Crystal  System  Theory  Remark  Result
bare Cu(111) surface  C atom (bonded to 3 H and N; one of 2 alike) of intact adsorbed (3-dimethylaminopropyl)dimethylindium, adsorption density 1.14 nm⁻²  PBEsol ΔSCF on r2SCAN+rVV10 geometries  its lab check passed, but had no case like this; partly dissociated, with a bond stretched by over 18%; at best metastable, as a reacted form is lower  C 1s core-level binding energy relative to EF (calibrated against one experimental peak) 285.17 eV
hydroxylated m-HfO₂(1̄11) with 2.3 terminal OH, 2.3 bridging OH and 2.3 H₂O per nm²  C atom (bonded to O and 2 C, and to O of the surface) of intact adsorbed hexafluoroacetylacetone (enol), adsorption density 0.76 nm⁻²  HSE06 ΔSCF on r2SCAN+rVV10 geometries  its lab check passed, but had no case like this; at best metastable, as a reacted form is lower; a bond of the surface opens  C 1s core-level binding energy (CLBE, from the surface's pre-adsorption vacuum level, aligned to one measured peak) 293.59 eV
bare Ir(111) surface  C atom (in C2H5; bonded to 2 H and C, and to Ir of the surface; one of 2 alike) of reacted GaEt3 (split into C2H5Ga (on Ir) and 2 × C2H5 (on Ir)), adsorption density 0.98 nm⁻²  RPBE ΔSCF on r2SCAN+rVV10 geometries  its lab check passed, but had no case like this; other products may be lower  C 1s core-level binding energy relative to EF (calibrated against one experimental peak) 283.06 eV
hydroxylated α-Al₂O₃ (0001) facet with bridge-bonded OH at a surface concentration of 15.3/nm²  C atom (in a molecule with no bond to the surface; bonded to 2 H and 2 C; one of 2 alike) of intact adsorbed trimethyl(pyrrolidino)silane, adsorption density 0.73 nm⁻²  PBEsol ΔSCF on r2SCAN+rVV10 geometries  its lab check passed, but had no case like this  C 1s core-level binding energy (CLBE, from the surface's pre-adsorption vacuum level, aligned to one measured peak) 289.53 eV